[r²SCAN+rVV10] tetragonal Ag2 Cs1 P1 S4 in I-42m: net spin moment = 0.00 μB/atom
[rev-vdW-DF2] rhombohedral ordered K₀.₅Na₀.₅H in R-3m: net spin moment = 0.00 μB/atom
[HSE06+D3] rhombohedral Ge2 I2 Po1 in R-3m: net spin moment = 0.00 μB/atom
[vdW-DF-cx] rhombohedral Au1 In1 O2 in R-3m: net spin moment = 0.00 μB/atom
[r²SCAN] tetragonal Cu1 In1 Pd4 Si1 in P4/mmm: net spin moment = 0.00 μB/atom
[PBE0] RbB2F7 in C2: net spin moment = 0.00 μB/atom
[HSE06] Al4P2S3 in Cmc21: net spin moment = 0.00 μB/atom
[r²SCAN+rVV10] trigonal Bi2 Ca1 Mn2 in P-3m1: net spin moment = 0.00 μB/atom
[r²SCAN+rVV10] rhombohedral Cl6 Na3 Y1 in R-3: net spin moment = 0.00 μB/atom
[r²SCAN+rVV10] K2TiP2 in Ibam: net spin moment = 0.00 μB/atom
[HSE06] monoclinic As2 Ge1 Mg2 in Cm: net spin moment = 0.00 μB/atom
[r²SCAN] monoclinic K2 O4 Zn3 in C2/c: net spin moment = 0.00 μB/atom